NbSbVZr (I4/mmm); HISS; calculated band gap: 0.00 eV